Computed values

formula & space group & system & theory & remark & result \\
\hline
Co₈BC₃ & C2/m & - & hybrid DFT (HSE06) & doubtful & volume 9.3 Å3/atom \\
TiWP₂ & P3̄m1 & (101̄0) surface, slab thickness = 11.0 Å & optB86b-vdW & doubtful: it includes the strain energy of another functional's geometry & surface energy per unit area 1.93 J/m2 \\
CaMg₂Al₂N₄ & Cm & - & DFT (r2SCAN) & - & unit-cell edge length a 11.28 Å; cell length b 3.265 Å; c-axis lattice parameter 8.025 Å \\
MgVRu2 & P4/mmm & (110) surface, 8.4 Å film & DFT (r2SCAN) & - & surface energy per unit area 2.39 J/m2 \\